WC (P-6m2), Mn on W's site, rich limits set by the pure elements or spontaneous vacancies, ignoring other compounds
functional: PBEsol on r2SCAN geometries
remark: not checked against measurements
E_sol(Mn), W-rich, μ_Mn = E_bulk(Mn): 1.09 eV
E_sol(Mn), C-rich, μ_Mn = E_bulk(Mn): 0.60 eV

scandium trialuminide (Pm-3m), Li dopant on an Al site (Li_Al)
functional: PBEsol on r2SCAN geometries
remark: not checked against measurements
solution energy of Li relative to bulk Li and bulk Al: 0.31 eV